Computed values

With PET-OMat-S (machine-learned potential), we obtain for an Ag substitutional on Cd in ordered Cd0.25Hg0.75S0.25Te0.75 (space group Pmm2, No. 25) (1 of 4 replaced) a substitution energy of 1.06 eV.
Calculations on a Pb substitutional on In in InNi4Pd (space group F-43m, No. 216) (1 of 4 replaced) with PET-MAD-S 1.6 (machine-learned potential) yield a substitution energy of 1.24 eV.
Calculations on a Sn substitutional on Ga (14-fold site) in Ga3RuSc (space group Pm-3m, No. 221) (1 of 18 replaced) with MS-PBEl (remark: doubtful: it includes the strain energy of another functional's geometry) yield a substitution energy of -0.12 eV.
Calculations on a Sb substitutional on Te (site 1 of 3) in S4Te3Zn7 (space group R3m, No. 160) (1 of 9 replaced) with hybrid DFT (HSE06) (remark: doubtful: it includes the strain energy of another functional's geometry) yield a substitution energy of 1.64 eV.
Calculations on an Ag substitutional on Pd in H4Na2Pd (space group I4/mmm, No. 139) (1 of 4 replaced) with r2SCAN+rVV10 yield a substitution energy of 2.48 eV.
With MS2, we obtain for a Te substitutional on Se (next to 2 Pb and 3 Sn) in PbSSeSn (space group Cm, No. 8) (1 of 6 replaced) (remark: doubtful: it includes the strain energy of another functional's geometry) a substitution energy of 0.52 eV.
With DFT (r2SCAN), we obtain for a Cu substitutional on Ag (site 2 of 2) in Ag2BaS3SeSn (space group P1, No. 1) (1 of 8 replaced) a substitution energy of 0.03 eV.
Calculations on a Bi substitutional on Te in Ga2S2Te (space group I41md, No. 109) (1 of 8 replaced) with DFT (r2SCAN) yield a substitution energy of 1.24 eV.
With MS0, we obtain for a Cd substitutional on Sb (4-fold site) in AuLa2Pd4Sb3 (space group C222, No. 21) (1 of 9 replaced) (remark: doubtful: it includes the strain energy of another functional's geometry) a substitution energy of 1.17 eV.
Calculations on S substituting for O (site 1 of 4) in MgSiO3 (space group Imm2) (1 in 18) with DFT (r2SCAN) (remark: doubtful) yield a substitution energy of 5.74 eV.
With DFT (PBEsol), we obtain for a Pd substitutional on Si in low quartz (silica) (1 of 18 replaced) a substitution energy of 11.19 eV.
Calculations on a Mg substitutional on In in Cd2InLiTe4 (space group I-42m, No. 121) (1 of 4 replaced) with DFT (r2SCAN) yield a substitution energy of 0.03 eV.